PET-OMAD-S (machine-learned potential) gives Al2As6BGaIn2 (Cm, No. 8) a bulk modulus of 66 GPa.

PBEsol gives AsI5Pb4 (C2/m, No. 12) a bulk modulus of 17 GPa.

MACE-MPA-0 (machine-learned potential) predicts that CsRbCdNiF6 (F-43m) (remark: not the ground state) has a bulk modulus of 54 GPa.

MACE-MPA-0 (machine-learned potential) predicts that Au2OSr4 (I4/mmm, No. 139) has a bulk modulus of 35 GPa.

PET-OMat-S (machine-learned potential) predicts that Pd4Fe7PtCo4Ni4 (I4mm) has a bulk modulus of 168 GPa.

PBEsol predicts that ordered In0.25Ga0.75Se (Pm-3m, No. 221) has a bulk modulus of 64 GPa.

MACE-MPA-0 (machine-learned potential) predicts that Mn3Co5 (Pmm2) has a bulk modulus of 177 GPa.

PBEsol predicts that CuPt2Y (I4/mmm, No. 139) has a bulk modulus of 160 GPa.